Computed values

r2SCAN predicts that Ag2ZnF6 (P21/c) has an average QTAIM charge of Ag of 1.28 e, an average QTAIM charge of Zn of 1.51 e and an average QTAIM charge of F of -0.68 e.
r2SCAN predicts that Nb4InC2P (P-6m2) has an average QTAIM charge of Nb of 1.39 e, an average QTAIM charge of In of -0.54 e, an average QTAIM charge of C of -1.87 e and an average QTAIM charge of P of -1.26 e.
r2SCAN predicts that YMgAu6 (C2/m) has an average QTAIM charge of Y of 1.85 e, an average QTAIM charge of Mg of 1.65 e and an average QTAIM charge of Au of -0.58 e.
r2SCAN+rVV10 predicts that C3H6K2N10O4 (P-1) has an average QTAIM charge of K of 0.88 e, an average QTAIM charge of C of 1.21 e, an average QTAIM charge of O of -1.12 e, an average QTAIM charge of N of -0.46 e and an average QTAIM charge of H of 0.61 e.
r2SCAN gives Co2NiPt8 (C2/m) an average QTAIM charge of Co of 0.69 e, an average QTAIM charge of Ni of 0.52 e and an average QTAIM charge of Pt of -0.24 e.
r2SCAN predicts that Zr6RuSe2 (P-62m) has an average QTAIM charge of Zr of 0.93 e, an average QTAIM charge of Ru of -2.32 e and an average QTAIM charge of Se of -1.62 e.
r2SCAN+rVV10 gives K3HoBi2Se6 (C2/m) an average QTAIM charge of K of 0.80 e, an average QTAIM charge of Ho of 1.90 e, an average QTAIM charge of Bi of 1.20 e and an average QTAIM charge of Se of -1.12 e.
r2SCAN+U gives green phase Lu-211 an average QTAIM charge of Ba of 1.54 e, an average QTAIM charge of Lu of 2.17 e, an average QTAIM charge of Cu of 1.07 e and an average QTAIM charge of O of -1.39 e.
r2SCAN gives Ca2ScPt3Ge4 (P-4m2) an average QTAIM charge of Ca of 1.44 e, an average QTAIM charge of Sc of 1.55 e, an average QTAIM charge of Pt of -1.31 e and an average QTAIM charge of Ge of -0.12 e.
r2SCAN+rVV10 gives ThSe2I2 (P-1) an average QTAIM charge of Th of 2.17 e, an average QTAIM charge of Se of -0.51 e and an average QTAIM charge of I of -0.58 e.
r2SCAN gives YbFe2Al10 (Cmcm) an average QTAIM charge of Yb of 1.30 e, an average QTAIM charge of Fe of -3.63 e and an average QTAIM charge of Al of 0.60 e.
r2SCAN+rVV10 predicts that RbNa2Sn2Br7 (Imm2) has an average QTAIM charge of Rb of 0.91 e, an average QTAIM charge of Na of 0.87 e, an average QTAIM charge of Sn of 1.17 e and an average QTAIM charge of Br of -0.71 e.
r2SCAN+rVV10 predicts that C10H16B2N2O2 (C2/c) has an average QTAIM charge of C of 0.23 e, an average QTAIM charge of H of 0.03 e, an average QTAIM charge of B of 1.51 e, an average QTAIM charge of O of -1.39 e and an average QTAIM charge of N of -1.55 e.
r2SCAN+U gives Fe6Ti4O15 (P-1) an average QTAIM charge of Fe of 1.65 e, an average QTAIM charge of Ti of 2.35 e and an average QTAIM charge of O of -1.28 e.
r2SCAN predicts that Sr2LaSbO6 (R-3) has an average QTAIM charge of Sr of 1.62 e, an average QTAIM charge of La of 2.11 e, an average QTAIM charge of Sb of 3.03 e and an average QTAIM charge of O of -1.40 e.
r2SCAN+rVV10 predicts that K2TiS3 (C2/c) has an average QTAIM charge of K of 0.83 e, an average QTAIM charge of Ti of 1.83 e and an average QTAIM charge of S of -1.16 e.
r2SCAN gives Gd2W4O15 (P-1) an average QTAIM charge of Gd of 2.31 e, an average QTAIM charge of W of 3.02 e and an average QTAIM charge of O of -1.11 e.
r2SCAN predicts that KCu2H3 (Cmcm) has an average QTAIM charge of K of 0.81 e, an average QTAIM charge of Cu of 0.21 e and an average QTAIM charge of H of -0.41 e.
r2SCAN+rVV10 gives Tl2Cu2ThSe4 (C2/m) an average QTAIM charge of Tl of 0.57 e, an average QTAIM charge of Cu of 0.34 e, an average QTAIM charge of Th of 2.17 e and an average QTAIM charge of Se of -1.00 e.
r2SCAN gives Ag5Hg4P8Cl5 (C2/m) an average QTAIM charge of Ag of 0.40 e, an average QTAIM charge of Hg of 0.41 e, an average QTAIM charge of P of -0.05 e and an average QTAIM charge of Cl of -0.65 e.
r2SCAN+U gives ZnScVO4 (C2/m) an average QTAIM charge of Zn of 1.34 e, an average QTAIM charge of Sc of 2.07 e, an average QTAIM charge of V of 1.93 e and an average QTAIM charge of O of -1.33 e.
r2SCAN gives Ca2Ni3N2 (Cmce) an average QTAIM charge of Ca of 1.43 e, an average QTAIM charge of Ni of 0.05 e and an average QTAIM charge of N of -1.50 e.
r2SCAN gives Sr2Pt3GeSi4 (P-4m2) an average QTAIM charge of Sr of 1.39 e, an average QTAIM charge of Pt of -1.62 e, an average QTAIM charge of Ge of -0.25 e and an average QTAIM charge of Si of 0.59 e.
r2SCAN predicts that Zr6IrBi2 (P-62m) has an average QTAIM charge of Zr of 1.05 e, an average QTAIM charge of Ir of -2.84 e and an average QTAIM charge of Bi of -1.72 e.